{"formula": "rock-salt indium(III) nitride", "xc": "LDA", "energy difference ΔE with respect to the wurtzite phase [meV/atom]": 161.7}
{"formula": "layered hexagonal aluminum nitride", "xc": "MACE-MPA-0 (machine-learned potential)", "energy difference ΔE with respect to the wurtzite phase [meV/atom]": 120.5}